Calculated properties

* P at the Σ5(001) twist GB in fcc Ir, on Ir sites, solute coverage 1.35 atoms/nm²: r2SCAN + Landauer transport (remark: this method missed its lab check on pure metals' clean boundaries; may not be converged) specific resistance added to the clean boundary's 0.076 fΩ m², specific resistance 0.680 fΩ m², mean electron reflection probability 58.0 %, Landauer conductance per area 0.8522 ×10¹⁵ S/m²
* aluminum at the symmetric [1̄11] tilt boundary Σ7 (321) of bcc molybdenum, on Mo sites, solute coverage 5.38 atoms/nm²: LAK + Landauer transport (remark: the same calculation in r2SCAN missed its lab check on pure metals' clean boundaries; the solute changed the boundary's structure; may not be converged) specific resistance added to the clean boundary's 0.569 fΩ m², specific resistance 1.37 fΩ m², mean electron reflection probability 61.1 %, Landauer conductance per area 0.4458 ×10¹⁵ S/m²
* W at the Σ5 (310)[001] symmetric tilt grain boundary in fcc Cu, substituting for Cu, 1.24 solute atoms per nm²: PBEsol + Landauer transport (remark: the same calculation in r2SCAN missed its lab check on pure metals' clean boundaries; may not be converged) specific resistance added to the clean boundary's 0.258 fΩ m², specific resistance 0.409 fΩ m², mean electron reflection probability 31.9 %, Landauer conductance per area 0.7806 ×10¹⁵ S/m²
* asymmetric 53° grain boundary (12 -10 -2 3)/(-4 -6 10 13) in hcp Ru with interstitial O, site 1 of 161, sorted from most to least stable with an ML potential, 0.77 solute atoms nm⁻²: PBEsol + Landauer transport (remark: the same calculation in r2SCAN missed its lab check on pure metals' clean boundaries) specific resistance added to the clean boundary's 0.038 fΩ m², specific resistance 0.825 fΩ m², mean electron reflection probability (incident from the (12 -10 -2 3) grain) 53.0 %, mean electron reflection probability (incident from the (-4 -6 10 13) grain) 60.1 %, Landauer conductance per area 0.6854 ×10¹⁵ S/m²
* F at the Σ3 (111)[1-10] symmetric tilt grain boundary (coherent twin) in fcc Rh, substituting for Rh, 1.33 solute atoms per nm²: r2SCAN + Landauer transport (remark: this method missed its lab check on pure metals' clean boundaries; may not be converged) specific resistance added to the clean boundary's 0.0985 fΩ m², specific resistance 0.172 fΩ m², mean electron reflection probability 27.6 %, Landauer conductance per area 1.602 ×10¹⁵ S/m²
* Σ9 (221) symmetric tilt grain boundary about the [11̄0] axis in CsCl-type RuAl with Cl in place of Al, areal solute density 3.75 atoms/nm²: PBEsol + Landauer transport (remark: the same calculation in r2SCAN missed its lab check on pure metals' clean boundaries; may not be converged) specific resistance added to the clean boundary's 0.673 fΩ m², specific resistance 1.49 fΩ m², mean electron reflection probability 67.3 %, Landauer conductance per area 0.4510 ×10¹⁵ S/m²
* Cl substituting for Co at the Σ9 (221)[1-10] symmetric tilt grain boundary in fluorite CoSi2, areal solute density 2.36 atoms/nm²: r2SCAN + Landauer transport (remark: this method missed its lab check on pure metals' clean boundaries; the solute changed the boundary's structure; may not be converged) specific resistance added to the clean boundary's 1.59 fΩ m², specific resistance 3.57 fΩ m², mean electron reflection probability 74.4 %, Landauer conductance per area 0.2081 ×10¹⁵ S/m²
* B on the Si site at the (011) twin boundary in MnP-type NiSi, areal solute density 3.01 atoms/nm²: PBEsol + Landauer transport (remark: the same calculation in r2SCAN missed its lab check on pure metals' clean boundaries; may not be converged) specific resistance added to the clean boundary's 0.070 fΩ m², specific resistance 1.85 fΩ m², mean electron reflection probability 51.3 %, Landauer conductance per area 0.2777 ×10¹⁵ S/m²
* Cl replacing Si at the (011) twin boundary of C54-type TiSi₂, 3.53 solute atoms per nm², with a the shortest axis and c the longest: r2SCAN + Landauer transport (remark: this method missed its lab check on pure metals' clean boundaries) specific resistance added to the clean boundary's 1.45 fΩ m², specific resistance 2.27 fΩ m², mean electron reflection probability 58.1 %, Landauer conductance per area 0.2561 ×10¹⁵ S/m²
* Si substituting for Mo at the asymmetric 60° grain boundary (-9 3 4)/(-5 -1 20) in C11b MoSi2, lowest arrangement found, 1.66 antisite atoms per nm²: r2SCAN + Landauer transport (remark: this method missed its lab check on pure metals' clean boundaries; includes any change in the boundary's own structure; sensitive to the cell, as the crystal has few channels) specific resistance added to the clean boundary's 56.0 fΩ m²
* Cl on the Sc site at the Σ5 (210)[001] symmetric tilt grain boundary of L1_2 Al₃Sc, areal solute density 0.89 atoms/nm²: PBEsol + Landauer transport (remark: the same calculation in r2SCAN missed its lab check on pure metals' clean boundaries) specific resistance added to the clean boundary's 0.67 fΩ m², specific resistance 2.15 fΩ m², mean electron reflection probability 55.4 %, Landauer conductance per area 0.2580 ×10¹⁵ S/m²
* Ta substituting for Ni at the Σ3 (112)[1-10] symmetric tilt grain boundary in CsCl-type NiAl, 4.98 solute atoms per nm²: LAK + Landauer transport (remark: the same calculation in r2SCAN missed its lab check on pure metals' clean boundaries; may not be converged) specific resistance added to the clean boundary's 0.928 fΩ m², specific resistance 1.23 fΩ m², mean electron reflection probability 56.4 %, Landauer conductance per area 0.4567 ×10¹⁵ S/m²
* B at the Σ7 (321)[-111] symmetric tilt grain boundary in bcc W, interstitial, 5.32 solute atoms per nm²: LAK + Landauer transport (remark: the same calculation in r2SCAN missed its lab check on pure metals' clean boundaries; the solute changed the boundary's structure; may not be converged) specific resistance added to the clean boundary's 0.48 fΩ m², specific resistance 1.85 fΩ m², mean electron reflection probability 57.3 %, Landauer conductance per area 0.3093 ×10¹⁵ S/m²